Computed values

Calculations on CsAgSiC in Ama2 with GGA-PBEsol (remark: doubtful) yield a static dielectric constant of 9.3. Calculations on Sn7C (tin carbide) in #25 (+1.5% uniaxial strain parallel to [001]) with HSE yield a volume of 29.5 Å³ per atom.